crystal	system	method	remark	result
amorphous SiO2 with 4.1 OH per nm²	bis(ethylcyclopentadienyl)ruthenium adsorbed on a full inhibitor layer of methanesulfonic acid (bound by MeSO3H + OH* → CH3SO3* + H2O; 3.4 per nm²), less one molecule per cell,, 1.45 nm² cell	transition-state theory on r2SCAN+rVV10	not checked against measurements; one patch of a glass that a learned potential made; the slab has a lower form; with estimated vibrations	Arrhenius activation energy of molecular desorption (250 °C) 0.76 eV; log10 of the prefactor of molecular desorption in s⁻¹ (250 °C) 18.2; log10 of the rate constant of molecular desorption in s⁻¹ (150 °C) 9.2; log10 of the rate constant of molecular desorption in s⁻¹ (250 °C) 11.0; log10 of the rate constant of molecular desorption in s⁻¹ (350 °C) 12.1
a-Si$_{3}$N$_{4}$ surface bearing 4.3 NH$_{2}$ groups and 4.3 NH groups per nm²	dichlorobis(cyclopentadienyl)hafnium adsorbed, simulation cell cross-section 1.16 nm²	transition-state theory on HSE06-D3(BJ)//r2SCAN+rVV10	not checked against measurements; one patch of a glass that a learned potential made; the reference surface relaxed to a lower form; the slab has a lower form	Arrhenius activation energy of molecular desorption (250 °C) 1.01 eV; log10 of the rate constant of molecular desorption in s⁻¹ (150 °C) 5.7; log10 of the rate constant of molecular desorption in s⁻¹ (250 °C) 8.1; log10 of the rate constant of molecular desorption in s⁻¹ (350 °C) 9.6; log10 of the rate constant of molecular desorption in s⁻¹ (450 °C) 10.7
pristine W(110)	methoxo(methyl)bis(methylcyclopentadienyl)hafnium adsorbed on a full inhibitor layer of ethanol (bound by EtOH → C2H5O* + ½ H2; 6.7 per nm²), less one molecule per cell,, simulation cell cross-section 1.48 nm²	transition-state theory on r2SCAN+rVV10	not checked against measurements; the reference layer relaxed to a lower form; with estimated vibrations	Arrhenius activation energy of molecular desorption (250 °C) 0.61 eV; log10 of the prefactor of molecular desorption in s⁻¹ (250 °C) 18.8; log10 of the rate constant of molecular desorption in s⁻¹ (150 °C) 11.5; log10 of the rate constant of molecular desorption in s⁻¹ (250 °C) 12.9
a-HfO$_{2}$ (6.7 OH/nm²)	WF6 adsorbed, simulation cell cross-section 1.19 nm²	transition-state theory on r2SCAN+rVV10	not checked against measurements; includes a rearrangement of the surface; one patch of a glass that a learned potential made	Arrhenius activation energy of molecular desorption (250 °C) 2.33 eV; log10 of the prefactor of molecular desorption in s⁻¹ (250 °C) 17.4; log10 of the rate constant of molecular desorption in s⁻¹ (150 °C) -10.3; log10 of the rate constant of molecular desorption in s⁻¹ (250 °C) -5.0; log10 of the rate constant of molecular desorption in s⁻¹ (350 °C) -1.4; log10 of the rate constant of molecular desorption in s⁻¹ (450 °C) 1.1
a-Al$_{2}$O$_{3}$ (7.2 OH/nm²)	WCl5 adsorbed, simulation cell cross-section 1.11 nm²	transition-state theory on ωB97M-V//r2SCAN+rVV10	not checked against measurements; includes a surface proton's move; one patch of a glass that a learned potential made; the adsorbed molecule has a nearly broken bond; the slab has a lower form	Arrhenius activation energy of molecular desorption (250 °C) 2.24 eV; log10 of the rate constant of molecular desorption in s⁻¹ (150 °C) -7.7; log10 of the rate constant of molecular desorption in s⁻¹ (250 °C) -2.6; log10 of the rate constant of molecular desorption in s⁻¹ (350 °C) 0.8; log10 of the rate constant of molecular desorption in s⁻¹ (450 °C) 3.3
pristine Ru(0001)	tricarbonyl(trimethylenemethane)ruthenium adsorbed on a full inhibitor layer of HCOOH (bound by HCOOH → CHO2* + ½ H2; 7.6 per nm²), simulation cell cross-section 1.57 nm²	transition-state theory on optB88-vdW//r2SCAN+rVV10	not checked against measurements; with estimated vibrations	Arrhenius activation energy of molecular desorption (250 °C) 0.57 eV; log10 of the rate constant of molecular desorption in s⁻¹ (150 °C) 10.7; log10 of the rate constant of molecular desorption in s⁻¹ (250 °C) 12.0; log10 of the rate constant of molecular desorption in s⁻¹ (350 °C) 12.9